First-principles data

tetragonal MgGa (I4₁/a, no. 88) was studied in DFT-r2SCAN, where its absorption of a small sphere in water (400 to 700 nm) equals 6.6 μm²/μm³ and its absorption of a small sphere in water (700 to 1350 nm) equals 2.6 μm²/μm³.

Within DFT-r2SCAN, orthorhombic Hf₃Ga₅ (Cmcm, no. 63) is found to have an absorption of a small sphere in water (400 to 700 nm) of 11 μm²/μm³ and an absorption of a small sphere in water (700 to 1350 nm) of 4.7 μm²/μm³.

orthorhombic La₂Pt₉Al₁₆ (Immm, no. 71) was studied in DFT-r2SCAN, where its absorption of a small sphere in water (400 to 700 nm) equals 18 μm²/μm³ and its absorption of a small sphere in water (700 to 1350 nm) equals 5.8 μm²/μm³.

Within DFT-r2SCAN, NbCoGa (P-62m) is found to have an absorption of a small sphere in water (400 to 700 nm) of 7.9 μm²/μm³ and an absorption of a small sphere in water (700 to 1350 nm) of 2.0 μm²/μm³.

Within DFT-r2SCAN, LaMg2Al10 (Fmmm) is found to have an absorption of a small sphere in water (400 to 700 nm) of 6.5 μm²/μm³ and an absorption of a small sphere in water (700 to 1350 nm) of 1.5 μm²/μm³.

Within DFT-r2SCAN, cubic Fe₅Si₃ (Im3̄m, no. 229) is found to have an absorption of a small sphere in water (400 to 700 nm) of 10 μm²/μm³ and an absorption of a small sphere in water (700 to 1350 nm) of 2.3 μm²/μm³.

Within DFT-r2SCAN, cubic TiMnNiAl (F4̄3m, no. 216) is found to have an absorption of a small sphere in water (400 to 700 nm) of 9.3 μm²/μm³ and an absorption of a small sphere in water (700 to 1350 nm) of 2.6 μm²/μm³.

Within DFT-r2SCAN, cubic WCrMnGa (F4̄3m, no. 216) is found to have an absorption of a small sphere in water (400 to 700 nm) of 5.4 μm²/μm³ and an absorption of a small sphere in water (700 to 1350 nm) of 2.0 μm²/μm³.